Simulation summary

- Mn3Ir4Ga (space group Pmmm): PBEsol (remark: doubtful) lowest zone-centre optic mode frequency (negative when imaginary) 89.55 cm-1
- MgPb3S4 (space group R-3m): PET-OMAD-S (machine-learned potential) lowest zone-centre optic mode frequency (negative when imaginary) 39.39 cm-1
- Pb2HgSe2Te (space group Cm): PBEsol lowest zone-centre optic mode frequency (negative when imaginary) 28.23 cm-1
- ordered Mg2Sn0.5Si0.5O4 (space group P3m1): SevenNet-l3i5+D3(BJ) (machine-learned potential) lowest zone-centre optic mode frequency (negative when imaginary) 84.93 cm-1